Computed values

elementary step CH3CH2CH2* → CH3CH2CH* + H* on the Si-terminated (210) surface of TiSi (cell with b < c < a) | harmonic transition-state theory on optB88-vdW//rev-vdW-DF2 (remark: the same calculation in rev-vdW-DF2 missed its lab check on barriers; the barrier may be too low, as DFT didn't follow the whole path) | log10 of the forward rate constant in s⁻¹ at 200 °C 6.6 | log10 of the forward rate constant in s⁻¹ at 300 °C 7.7 | log10 of the forward rate constant in s⁻¹ at 400 °C 8.5 | log10 k_b (s⁻¹ per site, unit coverages) at 300 °C 4.9
gas-phase reaction In(NEt2)3 → In(NHEt)(NEt2)2 + C2H4 | ωB97M-V//PBE0-D3(BJ) (remark: not checked against measurements) | heat of reaction at 298 K (ΔH, negative if exothermic) 77.4 kJ mol⁻¹ | free energy change ΔG for the reaction at 298 K, 1 bar 27 kJ mol⁻¹ | free energy change ΔG for the reaction at 500 K, 1 bar -8 kJ mol⁻¹ | free energy change ΔG for the reaction at 700 K, 1 bar -44 kJ mol⁻¹
a-SiO2 with an OH site density of 4.1 sites/nm², reaction Ru(tmm)(CO)3 → Ru(tmm)(CO)2* + CO (Ru(tmm)(CO)3 = tricarbonyl(trimethylenemethane)ruthenium) at a full inhibitor layer of butanoic acid (bound by nPrCOOH + OH* → C4H7O2* + H2O; 3.4 per nm²), less one molecule per cell,, surface cell area 1.45 nm², p = 10 Pa | transition-state theory on optB88-vdW//r2SCAN+rVV10 (remark: not checked against measurements; an unconfirmed saddle; one patch of a glass that a learned potential made; the slab has a lower form; with estimated vibrations) | log10(r_net / s⁻¹) per site at 150 °C, competing reactions neglected -11.1 | log10(r_net / s⁻¹) per site at 250 °C, competing reactions neglected -9.3 | log10(r_net / s⁻¹) per site at 350 °C, competing reactions neglected -8.0
clean surface of InGaZnO4 in the amorphous phase, surface In atom (bonded to 4 O, and to F of the adsorbate; 4.1 Å below the adsorbate-free surface's top heavy atom) beside reacted HF (split into F (on In and Zn) and H (on O)), coverage = 0.86/nm2 | HSE06 ΔSCF on r2SCAN+rVV10 geometries (remark: its lab check passed, but had no case like this; one small patch, and a learned potential made the glass; its calibration, in a metal, may not carry over; other products may be lower) | In 3d5/2 core-electron binding energy (CEBE) from the adsorbate-free substrate's vacuum level on a scale anchored to one measured line 450.91 eV
gaseous InF(NH2)2⁻, doublet, anion of: diamidofluoroindium | ωB97X-D3(BJ) | energy of zero-point vibrations 1.356 eV | lowest harmonic wavenumber ν̃_min 71 cm^-1 | ω_max (harmonic) 3586 cm^-1
α-Al2O3 (R-3c, no. 167), Ca_Al, [defect] = 1×10²⁰ cm⁻³, q = -1, ignoring scattering from mobile carriers | HSE06 (partly with r2SCAN force constants) + T-matrix and Boltzmann transport (remark: the same calculation in r2SCAN missed its lab check on dopants that give free carriers) | average phonon-defect scattering rate at 2 THz due to the mass difference only 0.018 ns⁻¹ | average phonon-defect scattering rate at 3 THz due to the mass difference only 0.10 ns⁻¹ | average phonon-defect scattering rate at 4 THz due to the mass difference only 0.41 ns⁻¹ | average phonon-defect scattering rate at 6 THz due to the mass difference only 4.6 ns⁻¹ | average phonon-defect scattering rate at 8 THz due to the mass difference only 23 ns⁻¹ | average phonon-defect scattering rate at 12 THz due to the mass difference only 16 ns⁻¹
gas-phase reaction AlMeCl2 + NH3 → AlCl2(NH2) + CH4 | ωB97M(2)//PBE0-D3(BJ) (remark: not checked against measurements) | heat of reaction at 298 K (ΔH, negative if exothermic) -88.0 kJ mol⁻¹
thermal atomic layer deposition of Rh on Rh(111) using [RhCl(CO)2]2 and O2, doses: 10 Pa for 2 s then 100 Pa for 10 s, with 5 s purges | a mean-field microkinetic model on r2SCAN+rVV10//rev-vdW-DF2 (worse than guessing on published processes) (remark: this model missed its lab check; the model has no sink for the precursor's carbon, so any that stays limits growth; the slab's lower magnetic state isn't used; self-limited growth; growth may be false, as it's under a layer whose volatility is assumed) | net growth per cycle of rhodium at a deposition temperature of 300 °C 1.7 atoms/nm²